First-principles data

Task: estimate the DFT (PBEsol) result for HfZrN (space group Cmmm) (under uniaxial strain of +2% in the [010] direction).
Answer: density of states within about 0.2 eV of the Fermi level 0.469 states/eV per atom, energy relative to the unstrained cell 5.756 meV/atom and uniaxial stress, positive in tension 5.900 GPa

Q: What does DFT (PBE) give for MnCoPdNi (space group Pmm2) (biaxially strained by -3% in the (001) plane)?
A: The density of states within about 0.2 eV of the Fermi level is 0.766 states/eV per atom, the mean Fermi velocity is 2.842 10⁵ m/s, the spin polarisation near the Fermi level is -54.46 %, the largest spin moment on one atom is 3.331 μB, the energy relative to the unstrained cell is 23.80 meV/atom and the mean in-plane stress, positive in tension is -9.693 GPa.

Q: What does PBE+D2 give for AgSbPCl (space group Amm2) (4.5 GPa)?
A: The density of states within about 0.2 eV of the Fermi level is 0.188 states/eV per atom.

Q: What does DFT (PBE) give for fluorite-type LuH2 (biaxially strained by -0.5% in the (111) plane)?
A: The density of states within about 0.2 eV of the Fermi level is 0.190 states/eV per atom, the mean Fermi velocity is 7.241 10⁵ m/s, the energy relative to the unstrained cell is 0.342 meV/atom and the mean in-plane stress, positive in tension is -1.129 GPa.

Q: What does DFT-LDA give for ordered Mg0.5Zn0.5Te (space group R-3m) (remark: doubtful)?
A: The density of states within about 0.2 eV of the Fermi level is 0.262 states/eV per atom.

Task: estimate the rev-vdW-DF2 result for ordered TiSi0.75Ge0.25 (space group P2/m).
Answer: density of states within about 0.2 eV of the Fermi level 0.527 states/eV per atom

Task: estimate the DFT (PBEsol) result for MnP-type PtSi (biaxially strained by +1% in the (100) plane).
Answer: density of states within about 0.2 eV of the Fermi level 0.229 states/eV per atom, energy relative to the unstrained cell 2.651 meV/atom and mean in-plane stress, positive in tension 3.000 GPa

Task: estimate the DFT (PBE) result for CoFe (space group P-6m2) (remark: not the ground state).
Answer: density of states within about 0.2 eV of the Fermi level 1.505 states/eV per atom, spin polarisation near the Fermi level -68.17 % and largest spin moment on one atom 2.431 μB
When Fe0.5Co0.5 (B2, Pm-3m) is measured, the ordered moment is 3 μB (for Fe, ordered alloy, approximate value, polarised neutron diffraction).

Task: estimate the r2SCAN meta-GGA result for Co2GaAl2 (space group P3m1).
Answer: density of states within about 0.2 eV of the Fermi level 0.768 states/eV per atom

Q: What does DFT (PBE) give for NaAlNb2O6 (space group P4/mmm) (10 GPa)?
A: The density of states within about 0.2 eV of the Fermi level is 0.187 states/eV per atom.

Task: estimate the optB88-vdW result for ReSTe (space group R3m).
Answer: density of states within about 0.2 eV of the Fermi level 0.925 states/eV per atom, mean Fermi velocity 2.497 10⁵ m/s, shear modulus (Hill average) 19.91 GPa, Young's modulus (Hill average) 52.18 GPa, elastic constant C11 83.56 GPa and elastic constant C12 26.18 GPa

Task: estimate the r2SCAN meta-GGA result for TiWSi4 (space group Amm2) (-2.4% biaxial strain in the (001) plane).
Answer: density of states within about 0.2 eV of the Fermi level 0.562 states/eV per atom and mean in-plane stress, positive in tension -5.432 GPa

Task: estimate the DFT (PBE) result for Hf2V (space group P-3m1) ((0001) plane strained biaxially by +2%, remaining dimensions unchanged).
Answer: density of states within about 0.2 eV of the Fermi level 1.048 states/eV per atom, energy relative to the unstrained cell 12.07 meV/atom and mean in-plane stress, positive in tension 4.832 GPa

Task: estimate the GFN1-xTB (tight binding) result for WZrS3Se (space group P3m1) (biaxially strained by +2.4% in the (0001) plane) (remark: doubtful: it relaxed to a cell whose proportions differ from the given one's by over 8%).
Answer: density of states within about 0.2 eV of the Fermi level 0.216 states/eV per atom, energy relative to the unstrained cell 12.84 meV/atom and mean in-plane stress, positive in tension 4.185 GPa

Task: estimate the DFT-LDA result for ThPd2H2 (space group P6/mmm).
Answer: density of states within about 0.2 eV of the Fermi level 0.432 states/eV per atom

Q: What does DFT (PBEsol) give for ZrN (space group P6_3/mmc) (biaxially strained by -1% in the (11-20) plane)?
A: The density of states within about 0.2 eV of the Fermi level is 0.253 states/eV per atom, the energy relative to the unstrained cell is 4.372 meV/atom and the mean in-plane stress, positive in tension is -5.918 GPa.